{"formula": "LiNbO3-type SnZnO3", "sg": "R3c", "case": "sodium replacing tin (NaSn), 12.5% Na", "xc": "SCAN+rVV10", "total magnetic moment per cell [μB]": 3, "largest atomic spin magnetic moment [μB]": 0.214}
{"formula": "HgCdSSe(100)", "sg": "Pmn21", "case": "4.2 Å film", "xc": "BEEF-vdW", "electron affinity [eV]": 4.2}
{"formula": "Sn2Pt3CoU4", "sg": "Amm2", "xc": "DFT-PBEsol", "cell volume per atom [Å³/atom]": 20}
{"formula": "ordered Ge0.75Si0.25C(010)", "sg": "Cm", "case": "16.3 Å film", "xc": "mBEEF", "ionisation energy [eV]": 5.1}
{"formula": "Al3MoSc4", "sg": "I4/mmm", "case": "neutral scandium on the aluminum site (ScAl) (8-fold site), 32-atom cell, from the pure elements", "xc": "DFT (LDA)", "remark": "doubtful: it includes the strain energy of another functional's geometry", "defect formation energy [eV]": 1.5}
{"formula": "ordered SnS1.5Te0.5", "case": "sheet", "xc": "DFT-PBEsol", "remark": "doubtful", "vacuum work function [eV]": 5.5}
{"formula": "In3RhIr2TiZr2", "sg": "Amm2", "xc": "DFT-r2SCAN", "remark": "doubtful: the average over energy may be far from the value at the Fermi level itself, and can even change the other way", "average DOS within approximately ±0.4 eV of the Fermi level [states/eV per atom]": 0.429}
{"formula": "In4Be2SiGeN8", "sg": "Amm2", "xc": "AM05", "harmonic mean of the directional hole effective masses [mₑ]": 0.351}
{"formula": "Rh8Ti", "sg": "I4/mmm", "xc": "DFT-r2SCAN", "average DOS within approximately ±0.2 eV of the Fermi level [states/eV per atom]": 1.166}
{"formula": "CdZnO2", "sg": "Pna21", "case": "(100) surface, 8.8 Å film", "xc": "HISS", "theoretical lowest direct bandgap [eV]": 2.616}
{"formula": "V2WNbS8", "sg": "P3m1", "xc": "HSE06+D3(BJ)", "average DOS within approximately ±0.4 eV of the Fermi level [states/eV per atom]": 0.103, "electron spin polarization in an energy window around EF [%]": -20.66, "largest atomic spin magnetic moment [μB]": 1.111}
{"formula": "NiSe", "sg": "R-3m", "case": "antimony replacing nickel (SbNi), 1 in 14", "xc": "r2SCAN+D3(BJ)", "a-axis length [Å]": 3.701, "cell length c [Å]": 18.36, "average distance from the impurity site to the 7 nearest atoms [Å]": 2.673, "relative change in mean atomic volume [%]": 3.107}
{"formula": "InCuAuPt", "sg": "I-4m2", "xc": "r2SCAN+SOC", "cell volume per atom [Å³/atom]": 16}
{"formula": "moganite (SiO2)", "sg": "C2/c", "xc": "DFT-r2SCAN", "electron effective mass [mₑ]": 0.50, "measured": "SiO2 (amorphous): electron mass 0.5 m_e (film, tunnelling effective mass, thermally grown thin oxide, Fowler-Nordheim tunnelling)"}
{"formula": "Sn3GaPd4Y2", "sg": "P-4m2", "case": "neutral yttrium vacancy (VY), 30-atom cell", "xc": "DFT-HSE06", "average DOS within approximately ±0.4 eV of the Fermi level [states/eV per atom]": 0.413}
{"formula": "Al3InP3As", "sg": "Pmm2", "case": "neutral phosphorus on the indium site (PIn), 32-atom cell", "xc": "DFT-HSE06", "theoretical largest energy gap near the Fermi level [eV]": 0.726}
{"formula": "CdCN2", "sg": "I-42d", "case": "(110) surface, 6.9 Å film", "xc": "DFT-HSE06", "theoretical band-gap energy [eV]": 3.8}
{"formula": "Ni5Ta2(010)", "sg": "Ibam", "case": "10.9 Å film", "xc": "DFT-HSE06", "theoretical band-gap energy [eV]": 0.0}
{"formula": "Ni2WTiSi2(010)", "sg": "P21/m", "case": "5.4 Å film", "xc": "DFT-PBEsol", "theoretical band-gap energy [eV]": 0.0}
{"formula": "Sn3In5Pt4Rh2", "sg": "Pm", "xc": "DFT-PBEsol", "cell volume per atom [Å³/atom]": 21}
{"formula": "YPS", "sg": "P4/nmm", "xc": "DFT-r2SCAN", "cell volume per atom [Å³/atom]": 19}
{"formula": "Pd2CaBa3O6", "sg": "C2", "xc": "MACE-MPA-0 (machine-learned potential)", "ΔHf [eV per atom]": -2.1}
{"formula": "MoScB2", "sg": "Amm2", "xc": "MACE-MPA-0 (machine-learned potential)", "remark": "without LO-TO splitting", "ω_max(Γ) [cm^-1]": 657}
{"formula": "ZnRh5Fe4", "sg": "P4/mmm", "xc": "PET-OMat-S (machine-learned potential)", "cell volume per atom [Å³/atom]": 14}
{"formula": "Pd2AuAgSn4", "sg": "P-3m1", "xc": "DFT (LDA)", "remark": "doubtful: it includes the strain energy of another functional's geometry", "ΔHf [eV per atom]": -0.3}
{"formula": "Rh2TiHfSi2", "sg": "Pmn21", "xc": "DFT-HSE06", "average DOS within approximately ±0.4 eV of the Fermi level [states/eV per atom]": 0.517, "frequency of the highest optical mode at Γ in the computed cell [cm^-1]": 406.1}
{"formula": "Co2GdB2(101)", "sg": "I4/mmm", "case": "9.9 Å film", "xc": "PBEsol+DMFT", "highest long-lived on-site d-electron moment in the paramagnetic (PM) phase [μB]": 0.110, "highest instantaneous on-site magnetic moment of the d electrons [μB]": 1.417, "mass enhancement m*/m": 1.161}
{"formula": "orthorhombic GaLaO3", "sg": "Pnma", "case": "carbon replacing oxygen (CO) (site 1 of 2), 1 in 24", "xc": "DFT-HSE06", "remark": "doubtful: two programs disagree under PBEsol", "largest atomic spin magnetic moment [μB]": 1.089}
{"formula": "Sn2In3Ni5(010)", "sg": "Cmcm", "case": "12.7 Å film", "xc": "HISS", "remark": "doubtful: it includes the strain energy of another functional's geometry", "surface energy γ [J/m²]": 1.4}
{"formula": "Ga2HgTe2Se2", "sg": "P1", "xc": "DFT-HSE06", "cell volume per atom [Å³/atom]": 30}
{"formula": "Cu8Fe(001)", "sg": "I4/mmm", "case": "7.1 Å film", "xc": "DFT-PBEsol", "remark": "not the ground state", "average DOS within approximately ±0.2 eV of the Fermi level [states/eV per atom]": 0.756, "electron spin polarization in an energy window around EF [%]": -52.53, "largest atomic spin magnetic moment [μB]": 3.011}
{"formula": "Mn4CrNb5", "sg": "P4/mmm", "xc": "r2SCAN+rVV10", "magnetization M [μ_B/atom]": 0.1}